First-principles data

1. OsScO4 in P2_1/c: hybrid DFT (HSE06) calculated minimum direct energy gap 2.21 eV
2. Ta2NbAl in P4/mmm: DFT (r2SCAN) reflectance at a wavelength of 450 nm 60 %, reflectance at a wavelength of 550 nm 59 %, reflectance at a wavelength of 633 nm 57 %, reflectance at a wavelength of 650 nm 57 %
3. Ba3(BO3)Br3 in P-1: r2SCAN+rVV10 shortest B–O distance 1.38 angstrom, shortest Ba–O distance 2.57 angstrom, shortest Ba–Br distance 3.27 angstrom
4. La2Au4InSn3 in P-4m2: DFT (r2SCAN) N(EF) 0.35 per eV per atom
5. Ir2V2GeSi in Pm: DFT (r2SCAN) bandgap (r2SCAN, SOC not included) 0.47 eV
6. PdCoLa2O6 in P2_1/c: r2SCAN+U elastic stiffness C46 5.3 GPa
7. Ra3(AsO4)2 in R-3m: DFT (r2SCAN) n-type DOS effective mass 0.35 m_e, CB effective density of states at 300 K 5.2e+18 cm^-3, energy separation to the next conduction band 1.19 eV, hole eff. mass 5.8 m_e, effective hole mass for density of states calculations 8.9 m_e, valence band effective density of states Nv at 300 K 6.6e+20 cm^-3
8. Th2MnN3 in Immm: DFT (r2SCAN) compression modulus 202 GPa